Compound  Space group  Case  Method  Remark  Result  experimental value
Ta2AlC MAX phase(10-10)  -  film thickness 8.0 Å  r2SCAN+SOC  -  density of states within about 0.2 eV of the Fermi energy 0.487 states/eV per atom  -
FeCo2Pt5Ni2  P4/mmm  (110) surface, 7.6 Å film  r²SCAN  -  density of states within about 0.2 eV of the Fermi energy 0.897 states/eV per atom; electron spin polarization in an energy window around E_F -57.23 %; maximum local spin moment 3.436 μ_B  -
tetragonal Sc5Pt4Sn(101)  P4/mmm, No. 123  film thickness 12.8 Å  LDA  doubtful  density of states within about 0.2 eV of the Fermi energy 0.712 states/eV per atom  -
monoclinic Mn2Pd6Ag(001)  C2/m, No. 12  film thickness 7.8 Å  r2SCAN+rVV10  not the ground state  density of states within about 0.2 eV of the Fermi energy 0.581 states/eV per atom; electron spin polarization in an energy window around E_F -26.01 %; maximum local spin moment 4.335 μ_B  -
monoclinic Sr2Ag(001)  C2/m, No. 12  film thickness 15.0 Å  PBEsol  -  density of states within about 0.2 eV of the Fermi energy 0.830 states/eV per atom  -
monoclinic Rh5Cu(010)  C2/m, No. 12  film thickness 5.6 Å  BEEF-vdW  -  density of states within about 0.2 eV of the Fermi energy 1.842 states/eV per atom  -
tetragonal Mg2Sc3Cu(110)  P4/mmm, No. 123  film thickness 9.2 Å  r²SCAN  -  density of states within about 0.2 eV of the Fermi energy 1.045 states/eV per atom  -
Fe3Al  P63/mmc  -  HSE06  -  density of states within about 0.2 eV of the Fermi energy 0.379 states/eV per atom; electron spin polarization in an energy window around E_F -38.35 %; maximum local spin moment 3.003 μ_B  Fe3Al (D03, Fm-3m): ordered moment = 1.46 μB (for Fe, Fe1 site)
NpAsTe  P4/nmm  (100) surface, 8.1 Å film  optB86b-vdW+SOC  -  density of states within about 0.2 eV of the Fermi energy 1.900 states/eV per atom; maximum local spin moment 3.435 μ_B; magnitude of the largest atomic orbital magnetic moment 3.762 μ_B  -
orthorhombic PtAg(010)  Pmmn, No. 59  film thickness 9.4 Å  LDA  doubtful: the cells may differ in a second way, such as a distortion that only some of them made, so their differences needn't come from the stated change  density of states within about 0.2 eV of the Fermi energy 0.602 states/eV per atom  -
tetragonal Mg3Ru(100)  I4/mmm, No. 139  film thickness 6.1 Å  PBEsol  doubtful: the cell's symmetry or starting geometry may have kept it from a lower structure  density of states within about 0.2 eV of the Fermi energy 0.905 states/eV per atom  -
Sc4Pt2AgZn  R-3m  (11-20) surface, 9.3 Å film  AM05  -  density of states within about 0.2 eV of the Fermi energy 0.835 states/eV per atom  -